First-principles data

reaction Ir(MeCp)(chd)* + O* → Ir(cyclo[C(CH2)CHCHCHCH])(chd)* + OH* on Ir(100), chd: 1,3-cyclohexadiene; optB88-vdW//rev-vdW-DF2 (remark: the same calculation in rev-vdW-DF2 missed its lab check; an adsorbate's ring lies on the surface, and has nearly left its metal); transition-state energy relative to the separately adsorbed reactants 1.01 eV
chlorine-assisted abstraction H2O2* + Cl* → OOH* + HCl* on Rh(111) precovered with 6.0 Cl per nm², supercell area of 1.01 nm²; optB88-vdW//rev-vdW-DF2 (remark: the same calculation in rev-vdW-DF2 missed its lab check on clean surfaces' barriers; an adsorbed state may be short-lived; only an estimate, as no saddle converged; the top lies below the separated reactants or products); transition-state energy relative to the separately adsorbed reactants 0.88 eV; ETS − E(separately adsorbed products) -0.06 eV
the reaction RuCl* + H* → Ru* + HCl* on Al/Ru-terminated RuAl(110); RPBE//rev-vdW-DF2 (remark: the path's real top is probably higher; probably too high; only an estimate, as no saddle converged); transition-state energy relative to the separately adsorbed reactants 2.34 eV
surface step Pt(CH2CHCH2)* + O* → Pt* + CH2CH(CH2)O* on a Pt(111) surface; RPBE//rev-vdW-DF2 (remark: the saddle has no imaginary mode on a rigid slab; the saddle is only one stage's, and another may be higher; the barrier may be too low, as DFT didn't follow the whole path; DFT didn't follow the whole path); transition-state energy relative to the separately adsorbed reactants 2.54 eV
reaction Ru(hfac)2(CO)2* + O* → Ru(hfac)2(CO)* + CO2* on Ru(0001) precovered with 5.0 O per nm², 1.59 nm² cell, hfac: hexafluoroacetylacetonate; optB88-vdW//rev-vdW-DF2 (remark: the same calculation in rev-vdW-DF2 missed its lab check on clean surfaces' barriers; the barrier may be too high, as the path starts above the reactants' lowest state; a lower path, on which other bonds change too, may exist); transition-state energy relative to the separately adsorbed reactants 1.90 eV
the reaction Hf(CH3O)(MeCp)2(CH3)* + H* → Hf(CH3O)(MeCp)2* + CH4* on Si-terminated HfSi(210) (axes b < c < a); rev-vdW-DF2 (remark: this method missed its lab check); transition-state energy relative to the separately adsorbed reactants 1.81 eV